Simulation summary

Experimentally, unstrained InS (β, orthorhombic) has a smallest direct gap of 2.58 eV. When InS in R-3m, rhombohedral (-3% (0001) biaxial strain) is calculated with B1WC, the calculated minimum vertical band gap is 2.187 eV.
When ordered AlP0.875As0.125 in P3m1, trigonal is calculated with HSE, the calculated minimum vertical band gap is 2.850 eV.